Computed values

| Compound | Symmetry | Case | Functional | Remark | Result |
|---|---|---|---|---|---|
| orthorhombic V$_5$Ru | Cmmm | biaxially strained by -1.5% in the (100) plane | HISS+SOC | - | computed band gap 0.00 eV |
| hexagonal MoCo$_5$ | P$\bar{6}$2m | - | r2SCAN meta-GGA | doubtful | magnetic moment 1.10 μB per atom |